DFT results

[DFT-r2SCAN] low-density amorphous InGaZnO4 (4.75 g/cm³), 12 O atoms (those within 4 Å of the defect) at an O vacancy (charge 0; the missing O was bonded to 3 In and 1 Ga; nearest metals In at 2.0 Å, Ga at 2.0 Å, In at 2.2 Å, In at 2.5 Å and Zn at 3.5 Å) (remark: not checked against measurements; a learned potential made the glass): average initial-state O 1s BE shift vs. the same atoms in the defect-free cell = -0.03 eV